Simulation summary

Crystal, Space group, Case, Theory, Remark, Surface energy [J/m2]
LaAg2Zn, R-3m, "(10-10) surface, 7.9 Å film", HSE06, doubtful: it includes the strain energy of another functional's geometry, 0.8